First-principles data

NaLiS (P4/nmm), at 600 K
functional: DFT (r2SCAN)
third-order force as a percentage of the second-order force for classical thermal displacements: 29
percentage of the inverse lifetime of heat-carrying phonons due to four-phonon collisions: 28
tunnelling contribution as a percentage of thermal conductivity: 15

orthorhombic Cd1 Mg14 O16 Zn1 (Pmmm, no. 47), calculated at 600 K
functional: DFT (r2SCAN)
third-order force as a percentage of the second-order force for classical thermal displacements: 19
percentage of the inverse lifetime of heat-carrying phonons due to four-phonon collisions: 10